{"compound": "Mo1 N6 Sc5", "space_group": "C2/m", "system": "(010) facet, 9.3-Å-thick slab", "method": "r²SCAN+SOC", "remark": "doubtful: it includes the strain energy of another functional's geometry", "surface energy [J/m2]": 2.69}
{"compound": "Ge1 Ru1 Si1", "space_group": "P4/nmm", "system": "(001) facet, 21.5-Å-thick slab", "method": "PBEsol", "surface energy [J/m2]": 1.21}
{"compound": "Mn5 Mo1 V4", "space_group": "P4/mmm", "system": "(110) facet, 8.1-Å-thick slab", "method": "HSE06", "remark": "doubtful: it includes the strain energy of another functional's geometry", "surface energy [J/m2]": 3.63}
{"compound": "AuSn4Sb", "space_group": "C2/c", "system": "(001) surface, 8.8 Å film", "method": "PET-OMAD-S (machine-learned potential)", "surface energy [J/m2]": 0.38}
{"compound": "cotunnite-type manganese(II) fluoride", "system": "(001) facet, 10.3-Å-thick slab", "method": "HSEsol", "remark": "not the ground state; doubtful: it includes the strain energy of another functional's geometry", "surface energy [J/m2]": 0.26}
{"compound": "Ag3 Au2 Y3", "space_group": "P-62m", "system": "(10-10) facet, 19.1-Å-thick slab", "method": "TM", "remark": "doubtful: it includes the strain energy of another functional's geometry", "surface energy [J/m2]": 1.58}
{"compound": "Ti5TaCo4", "space_group": "P4/mmm", "system": "(110) surface, 8.3 Å film", "method": "MACE-MPA-0 (machine-learned potential)", "surface energy [J/m2]": 1.86}
{"compound": "Fe6 Ge6 Mn1", "space_group": "P6/mmm", "system": "(10-11) facet, 7.5-Å-thick slab", "method": "PBEsol", "surface energy [J/m2]": 1.66}
{"compound": "Ba1 Ga2 Ni1", "space_group": "Cmcm", "system": "(001) facet, 10.6-Å-thick slab", "method": "PBEsol", "surface energy [J/m2]": 0.97}
{"compound": "Ga5 Mn2 Ti1", "space_group": "I4/mmm", "system": "(100) facet, 7.6-Å-thick slab", "method": "MACE-MPA-0 (machine-learned potential)", "surface energy [J/m2]": 1.27}
{"compound": "Hg1 Na2 Se4 Sn1", "space_group": "I-4", "system": "(100) facet, 16.8-Å-thick slab", "method": "r2SCAN", "surface energy [J/m2]": 0.23}
{"compound": "Al1 Mg3 Sc4", "space_group": "P4/mmm", "system": "(110) facet, 4.9-Å-thick slab", "method": "vdW-DF2", "remark": "doubtful: it includes the strain energy of another functional's geometry", "surface energy [J/m2]": 0.94}
{"compound": "Mo3 Nb2 Ti1", "space_group": "P4/mmm", "system": "(110) facet, 4.5-Å-thick slab", "method": "HSE06", "remark": "doubtful: it includes the strain energy of another functional's geometry", "surface energy [J/m2]": 2.71}
{"compound": "In2S2Se", "space_group": "C2/c", "system": "(001) surface, 14.9 Å film", "method": "LDA", "remark": "doubtful: it includes the strain energy of another functional's geometry", "surface energy [J/m2]": 0.24}
{"compound": "Nb5V", "space_group": "C2/m", "system": "(010) surface, 20.4 Å film", "method": "PBEsol", "surface energy [J/m2]": 2.25}
{"compound": "Ge1 Na1 P1", "space_group": "P63mc", "system": "(11-20) facet, 9.0-Å-thick slab", "method": "HSE06", "surface energy [J/m2]": 0.76}
{"compound": "La3 Ni1 Pt2 Sn2 Zn1", "space_group": "Amm2", "system": "(110) facet, 7.8-Å-thick slab", "method": "HSE06", "remark": "doubtful: it includes the strain energy of another functional's geometry", "surface energy [J/m2]": 1.17}
{"compound": "Ru4 Ti3 Zn1", "space_group": "R-3m", "system": "(11-20) facet, 4.3-Å-thick slab", "method": "r2SCAN", "surface energy [J/m2]": 2.50}
{"compound": "Fe1 Mn2 Ni2 Pt1", "space_group": "P4mm", "system": "(110) facet, 5.8-Å-thick slab", "method": "PET-OMat-S (machine-learned potential)", "surface energy [J/m2]": 1.94}
{"compound": "Ga2 Mo1 Ti3", "space_group": "P4/mmm", "system": "(110) facet, 4.5-Å-thick slab", "method": "PBEsol", "surface energy [J/m2]": 2.10}
{"compound": "Co1 Sn4", "space_group": "P4/nbm", "system": "(100) facet, 12.4-Å-thick slab", "method": "SOGGA", "remark": "doubtful: it includes the strain energy of another functional's geometry", "surface energy [J/m2]": 1.09}
{"compound": "Ba1 Bi2 Ca1 Zn1", "space_group": "Cmc21", "system": "(100) facet, 9.5-Å-thick slab", "method": "LDA", "remark": "doubtful: it includes the strain energy of another functional's geometry", "surface energy [J/m2]": 0.78}
{"compound": "TiAgAl2", "space_group": "P4mm", "system": "(110) surface, 6.3 Å film", "method": "LDA", "remark": "doubtful: it includes the strain energy of another functional's geometry", "surface energy [J/m2]": 1.49}
{"compound": "LaRuCoB2", "space_group": "I-4m2", "system": "(100) surface, 9.4 Å film", "method": "HISS+SOC", "remark": "doubtful: it includes the strain energy of another functional's geometry", "surface energy [J/m2]": 2.41}